DFT results

According to r2SCAN+rVV10, a single Co adatom on Si(100)-(2×1), with one Cl on each dimer atom (remark: may depend on the cell and k-mesh; functionals disagree on its spin) has a distance to the nearest Cl atom (at the easiest hop's saddle) of 2.28 Å, a height above the clean surface's outermost atom (at the easiest hop's saddle) of -0.73 Å, a Bader charge (at the easiest hop's saddle) of 0.52 e and a magnitude of its Hirshfeld spin moment (at the easiest hop's saddle) of 1.82 μB. According to PBEsol, a single Ir adatom on Ir(111) with a quarter monolayer of Cl (remark: a lower site may have been missed; the added element's arrangement is assumed) has a distance to the nearest Cl atom (at the easiest hop's saddle) of 2.33 Å, a height above the clean surface's outermost atom (at the easiest hop's saddle) of 0.11 Å, a Bader charge (at the easiest hop's saddle) of 0.37 e and a magnitude of its Hirshfeld spin moment (at the easiest hop's saddle) of 0.00 μB.